Computed values

PBEsol run on zinc-blende CdTe (F-43m), at 6 GPa finished: optical anisotropy Δn (n_e − n_o) = 0.000